MoPd₃Si₅ in P3m1 / DFT-PBEsol / density of states within about 0.2 eV of the Fermi level 0.465 states/eV per atom
La₂FeRhO₆ in R3̄ / DFT-PBEsol / volume 12.0 Å³/atom
TiSSe, atomically thin sheet, +1% in-plane uniaxial strain perpendicular to the shortest lattice vector / DFT-PBEsol / mean distance to the nearest neighbour 2.443 Å / height between the outermost atoms 2.959 Å / shortest distance from S to its first shell of neighbours 2.389 Å / longest distance from S to its first shell of neighbours 2.393 Å / transverse strain in the plane -0.228 %
SrTiN2O8 in C2/c, -1.2% biaxial strain in the (100) plane / DFT-r2SCAN / hole mass (harmonic mean over directions) 1.569 m_e / energy relative to the unstrained cell 2.229 meV/atom / mean in-plane stress, positive in tension -2.242 GPa